Computed values

Calculations on Mo-site In (site 2 of 2) in ReMo₂ZrS₈ in No. 25 (1 out of 4) with vdW-DF-cx yield an electronic density of states near the Fermi level (within about 0.4 eV) of 0.444 states/eV per atom.